crystal  system  functional  remark  Bader charge of the reacting Ti atom at the transition state [e]  Bader charge of the reacting Ru atom at the transition state [e]
bare TiN(100)  reaction RuCp2 → Ru(C5H5)* + C5H5* (dissociative adsorption), 1.16 nm² cell  r2SCAN+rVV10  the saddle covers only a later part of the step  1.87  0.13